DFT results

compound & space group & system & functional & remark & electron effective mass [m_e] \\
\hline
monoclinic MgCdCl2Br2 & Cm, No. 8 & - & r2SCAN+rVV10 & - & 0.40 \\
triclinic Zn4Sn2SiGeN8 & P1, No. 1 & - & DFT (PBE) & - & 0.16 \\
trigonal ordered GaSe0.5S0.5 & P3m1, No. 156 & 2D sheet, 1 layer & PBE+D3 & doubtful & 0.19 \\
orthorhombic CdMg2ZnSe2Te2 & Cmm2, No. 35 & - & DFT (PBE) & - & 0.13 \\
monoclinic YSc3InN5 & Cm, No. 8 & - & vdW-DF-C09 & - & 0.37 \\
BiSbS2I2 & Pmc21 & - & DFT (LDA) & - & 0.30 \\
monoclinic TiMnIr2Br12 & C2, No. 5 & - & vdW-DF-cx & doubtful & 2.65 \\
orthorhombic BN & Fmm2, No. 42 & 2D sheet, 2 layers & rev-vdW-DF2 & - & 0.45 \\
FeOCl-type HfNCl & - & - & GLLB-SC & doubtful & 0.69 \\
rhombohedral BiI3 & R-3 & sheet, 2 layers & r2SCAN+D3(BJ) & doubtful: the result may have an error that comes from the set-up or the analysis & 0.45 \\
α-MgCl2 & R-3m, No. 166 & 2D sheet, 3 layers & GLLB-SC & - & 0.40 \\
monoclinic Sc4In2Al3GaN10 & Cm, No. 8 & - & DFT (PBEsol) & doubtful & 0.39 \\
trigonal In4Y2ScAlN8 & P3m1, No. 156 & - & RPBE & - & 0.18 \\
monoclinic ordered WS1.5Se0.5 & Cm, No. 8 & - & DFT (PBE) & doubtful & 0.50 \\
monoclinic Pb4S2SeTe & C2/m, No. 12 & - & DFT (PBEsol) & doubtful & 0.12 \\
monoclinic ScInGa2O6 & Cm, No. 8 & - & DFT (PBE) & - & 0.30 \\